At the MACE-MPA-0+D3(BJ) (machine-learned potential) level, Bi2SeSCl2 (Pmc21) (remark: doubtful: it relaxed to a cell whose proportions differ from the given one's by over 8%) shows a formation energy of -0.82 eV per atom.
At the LDA level, monoclinic As3Ga6NP2 (Cm) shows a formation energy of -0.28 eV per atom.
According to PBE+D3(BJ), cubic cesium potassium oxide CsKO (F-43m) (remark: doubtful: it includes the strain energy of another functional's geometry) has a formation energy of -1.02 eV per atom.
According to PBEsol, monoclinic lithium silver fluoride LiAgF4 (P2_1/c) has a formation energy of -1.69 eV per atom.
At the PBE level, monoclinic GaS2SeTi2 (C2) (remark: doubtful: it includes the strain energy of another functional's geometry) shows a formation energy of -0.81 eV per atom.
At the PBE+D3(BJ) level, monoclinic niobium molybdenum sulfide NbMoS4 (Cm) shows a formation energy of -1.11 eV per atom.
At the LDA level, monoclinic yttrium scandium indium nitride Y2Sc2InN5 (C2/m) (remark: doubtful: it includes the strain energy of another functional's geometry) shows a formation energy of -1.78 eV per atom.
According to PET-OMat-S (machine-learned potential), monoclinic indium gallium aluminum nitride InGa2Al3N6 (Cm) has a formation energy of -0.89 eV per atom.
According to PET-OMat-S (machine-learned potential), IrPdSi2 (Pmn21) has a formation energy of -0.64 eV per atom.
At the PET-OMAD-S (machine-learned potential) level, rhombohedral Al4As2GaP3 (R3m) shows a formation energy of -0.48 eV per atom.
According to vdW-DF-C09, GeBi2Te4 (R3m) (remark: doubtful: it includes the strain energy of another functional's geometry) has a formation energy of -0.19 eV per atom. Measurements on GeBi2Te4 (R-3m) find a formation enthalpy of -149.8 kJ/mol, or -0.2218 eV/atom (298 K, EMF).
At the WC level, monoclinic sodium lithium vanadium oxide NaLiV2O6 (C2/c) (remark: doubtful: it includes the strain energy of another functional's geometry) shows a formation energy of -2.31 eV per atom.